First-principles data

- intermediate of the gas-phase reaction Ru(C2H5)Cp(CO)2 + HOSiH2OSiH2OH → Ru(OSiH2OSiH2OH)Cp(CO)2 + C2H6, singlet, whose only reacting bonds are the old Ru-C and the old H-O and the new H-C; path: proton relay through the neighboring OH; second reactant: a molecular model of a pair of neighbouring silanols; surface modeled: silica: ωB97X-D3(BJ) distance between the Ru and O atoms that become bonded in the reaction 4.10 angstrom, Ru-O MBO (bond formed on reaction) 0.00, distance between the H and C atoms that become bonded in the reaction 1.15 angstrom, H-C MBO (bond formed on reaction) 0.69, distance between the H and O atoms that become bonded in the reaction 1.65 angstrom, H-O MBO (bond formed on reaction) 0.16